{"compound": "amorphous InGaZnO4", "system": "O atom (bonded to 2 In and 2 Zn; 3.12 Å from the defect) at an O vacancy (charge 0; the missing O was bonded to 1 In and 2 Ga; nearest metals Ga at 1.6 Å, Ga at 1.8 Å, In at 2.3 Å, Zn at 2.9 Å and Zn at 3.0 Å)", "method": "DFT (r2SCAN)", "remark": "not checked against measurements; a learned potential made the glass; with the core hole its sign may differ", "initial-state ΔBE(O 1s) vs. the O mean in the defect-free film [eV]": -0.04, "initial-state contribution to the O 1s binding energy shift, referenced to the same atom with no defect present [eV]": -0.11}
{"compound": "amorphous In-Ga-Zn oxide (In:Ga:Zn = 1:3:2)", "system": "O atom (neighbours Ga at 1.89 Å (which has 4 O), Zn at 1.97 Å (4 O), Ga at 2.01 Å (5 O), In at 2.23 Å (5 O); 3.13 Å from the defect) at an O vacancy (charge +2; the missing O was bonded to 2 In and 1 Zn; nearest metals In at 2.2 Å, In at 2.5 Å, Zn at 2.7 Å, Ga at 3.4 Å and Ga at 3.5 Å)", "method": "DFT (r2SCAN)", "remark": "not checked against measurements; a learned potential made the glass; includes a lasting rearrangement of the glass; without the cell's charged background, about 0.2 eV higher per unit of positive charge; with the core hole its sign may differ", "initial-state ΔBE(O 1s) vs. the O mean in the defect-free film [eV]": 0.72, "initial-state contribution to the O 1s binding energy shift, referenced to the same atom with no defect present [eV]": 0.64}
{"compound": "amorphous In-Ga-Zn oxide (In:Ga:Zn = 5:1:3)", "system": "O atom (bonded to 1 In and 3 Zn; 2.76 Å from the defect) at an O vacancy (charge +2; the missing O was bonded to 1 In, 1 Ga and 2 Zn; nearest metals Zn at 2.0 Å, Zn at 2.3 Å, In at 2.6 Å, Ga at 2.9 Å and Ga at 3.2 Å)", "method": "DFT (r2SCAN)", "remark": "not checked against measurements; a learned potential made the glass; includes a lasting rearrangement of the glass; without the cell's charged background, about 0.2 eV higher per unit of positive charge; with the core hole its sign may differ", "initial-state ΔBE(O 1s) vs. the O mean in the defect-free film [eV]": 0.20, "initial-state contribution to the O 1s binding energy shift, referenced to the same atom with no defect present [eV]": 0.30}
{"compound": "amorphous In-Ga-Zn-O (In:Ga:Zn = 2:1:2)", "system": "O atom (neighbours In at 2.08 Å (which has 4 O), In at 2.10 Å (6 O), In at 2.12 Å (6 O); 3.67 Å from the defect) at interstitial H (charge -1; as H on metal; nearest metals In at 1.8 Å, Zn at 1.8 Å, In at 3.0 Å, Zn at 3.1 Å and Zn at 3.2 Å)", "method": "DFT (r2SCAN)", "remark": "not checked against measurements; a learned potential made the glass; usually not the lowest form at this charge; without the cell's charged background, about 0.2 eV higher per unit of positive charge; with the core hole its sign may differ", "initial-state ΔBE(O 1s) vs. the O mean in the defect-free film [eV]": -0.55, "initial-state contribution to the O 1s binding energy shift, referenced to the same atom with no defect present [eV]": -0.62}
{"compound": "amorphous In-Ga-Zn-O (In:Ga:Zn = 4:2:3)", "system": "O atom (bonded to 1 In and 2 Ga; 2.71 Å from the defect) at an O vacancy holding one H (charge -1; as H on metal; the missing O was bonded to 1 In, 1 Ga and 1 Zn; nearest metals Zn at 1.8 Å, In at 1.8 Å, In at 2.8 Å, In at 2.9 Å and Ga at 3.1 Å)", "method": "DFT (r2SCAN)", "remark": "not checked against measurements; a learned potential made the glass; metals trap two of the electrons, and in HSE06 such forms are almost never as stable as charge +1; without the cell's charged background, about 0.2 eV higher per unit of positive charge; with the core hole its sign may differ", "initial-state ΔBE(O 1s) vs. the O mean in the defect-free film [eV]": -0.23, "initial-state contribution to the O 1s binding energy shift, referenced to the same atom with no defect present [eV]": -0.33}
{"compound": "amorphous In-Ga-Zn oxide (In:Ga:Zn = 2:2:1)", "system": "O atom (bonded to 2 In, 1 Ga and 1 Zn; 3.49 Å from the defect) at interstitial H (charge +1; as a hydroxyl; nearest metals In at 2.3 Å, Ga at 2.6 Å, In at 2.6 Å, In at 2.7 Å and Ga at 2.9 Å)", "method": "DFT (r2SCAN)", "remark": "not checked against measurements; a learned potential made the glass; without the cell's charged background, about 0.2 eV higher per unit of positive charge; with the core hole its sign may differ", "initial-state ΔBE(O 1s) vs. the O mean in the defect-free film [eV]": -0.41, "initial-state contribution to the O 1s binding energy shift, referenced to the same atom with no defect present [eV]": -0.02}
{"compound": "amorphous In-Ga-Zn-O (In:Ga:Zn = 1:2:1)", "system": "O atom (bonded to 3 Ga; 3.13 Å from the defect) at interstitial H (charge -1; as H on metal; nearest metals Zn at 1.8 Å, In at 1.9 Å, Zn at 2.8 Å, Ga at 3.0 Å and Zn at 3.2 Å)", "method": "DFT (r2SCAN)", "remark": "not checked against measurements; a learned potential made the glass; usually not the lowest form at this charge; includes a lasting rearrangement of the glass; without the cell's charged background, about 0.2 eV higher per unit of positive charge; with the core hole its sign may differ", "initial-state ΔBE(O 1s) vs. the O mean in the defect-free film [eV]": 0.28, "initial-state contribution to the O 1s binding energy shift, referenced to the same atom with no defect present [eV]": -0.05}
{"compound": "non-crystalline In-Ga oxide of metal composition In:Ga = 1:2", "system": "O atom (bonded to 2 In and 1 Ga; 3.15 Å from the defect) at an O vacancy (charge 0; the missing O was bonded to 2 In and 2 Ga; nearest metals Ga at 1.5 Å, In at 1.9 Å, In at 2.3 Å, Ga at 2.5 Å and Ga at 3.4 Å)", "method": "DFT (r2SCAN)", "remark": "not checked against measurements; a learned potential made the glass; with the core hole its sign may differ", "initial-state ΔBE(O 1s) vs. the O mean in the defect-free film [eV]": -0.25, "initial-state contribution to the O 1s binding energy shift, referenced to the same atom with no defect present [eV]": 0.19}